{"formula": "ordered Hf0.25Ti0.75O2", "sg": "#8", "case": "neutral point defect V(Ti) (site 2 of 3), 36-atom supercell", "xc": "r²SCAN", "total spin moment per cell [Bohr magnetons]": 4, "largest on-site spin moment [Bohr magnetons]": 0.748}
{"formula": "CsRbPdH4", "sg": "#118", "xc": "r²SCAN", "E_form [eV atom⁻¹]": -0.35}
{"formula": "NbSe2", "sg": "P63/mmc", "case": "Re substituting for Nb (site 1 of 2), 1 in 12", "xc": "r2SCAN+D3(BJ)", "remark": "doubtful: a reported test of magnetic order or of stability may not show what is said of it", "⟨d⟩ from the doped site to its 6 NNs [Å]": 2.557}
{"formula": "La2PdNi3Ga4", "sg": "#115", "xc": "r²SCAN", "a [Å]": 4.272, "lattice parameter c [Å]": 9.790}